Calculated properties

Calculations on calcium magnesium silicide in P4/nmm with r²SCAN shifted to the HSE06 gap yield a calculated optical absorption onset relative to E_g of 0.10 eV, a direct absorption edge (α = 10 μm⁻¹) of 1.89 eV, an absorption coefficient at 589 nm from direct transitions of 32 per μm and an ideal solar conversion efficiency of a 0.5 micron thick PV cell without phonon-assisted absorption of 12.6 %. With r²SCAN shifted to the HSE06 gap, we obtain for Fr4 Pt1 S1 in P4/mmm a calculated optical absorption onset relative to E_g of 0.41 eV, a direct absorption edge (α = 10 μm⁻¹) of 2.96 eV, an absorption coefficient at 589 nm from direct transitions of 1.4 per μm and an ideal solar conversion efficiency of a 0.5 micron thick PV cell without phonon-assisted absorption of 16.9 %. Calculations on Cs1 Cu1 Pu1 Se3 in Cmcm with r²SCAN+rVV10 shifted to the HSE06 gap yield a calculated optical absorption onset relative to E_g of 0.32 eV, a direct absorption edge (α = 10 μm⁻¹) of 1.51 eV, an absorption coefficient at 589 nm from direct transitions of 28 per μm and an ideal solar conversion efficiency of a 0.5 micron thick PV cell without phonon-assisted absorption of 22.7 %. Calculations on K2Hg2TeO6 in C2/m with r²SCAN shifted to the HSE06 gap yield a calculated optical absorption onset relative to E_g of 0.63 eV, a direct absorption edge (α = 10 μm⁻¹) of 3.89 eV, an absorption coefficient at 589 nm from direct transitions of 0.065 per μm and an ideal solar conversion efficiency of a 0.5 micron thick PV cell without phonon-assisted absorption of 8.5 %.